Calculated properties

| crystal | case | method | remark | binding energy of the Ir 4f7/2 photoemission line (zero at the Fermi level, calibrated using one measured line) [eV] | Ir 4f7/2 binding energy shift relative to the substrate peak [eV] |
|---|---|---|---|---|---|
| Ir(111) with one fcc-bound O atom per four top-layer Ir atoms (2×2 periodicity) | surface Ir atom (bonded to 9 Ir, and to C of the adsorbate; 1.2 Å below the adsorbate-free surface's top heavy atom) beside the adsorbed product of the step RuCp2 → Ru(C5H5)* + C5H5*, coverage = 0.98/nm2 | PBEsol ΔSCF on r²SCAN+rVV10 geometries | its lab check passed, but had no case like this; the product may have lower forms | 60.57 | -0.24 |